When TaC (B1, Fm-3m) is measured, the shear modulus is 220 GPa (300 K). When TaC (Fm-3m) is measured, the Young's modulus is 560 GPa. With r2SCAN, we obtain for TaC (P6_3/mmc) a modulus of elasticity in shear of 228 GPa and a Young's modulus of elasticity of 559 GPa.

With r2SCAN+rVV10, we obtain for the (010) surface of Sr4AcAsSe4 (P2_1/m) a surface formation energy of 0.55 J/m².

With RPA, on RPBE's structures, we obtain for the (11-20) surface of Li2MgPd2 (R-3m) a H adsorption energy (RPA) of -0.54 eV, an adsorption energy of CO in the random phase approximation of -0.90 eV and an E_ads(H) − E_ads(CO) (RPA) of 0.37 eV.

With r2SCAN+rVV10, we obtain for Pt2NiAl (P4/mmm) a formation energy from the elements of -0.70 eV atom⁻¹.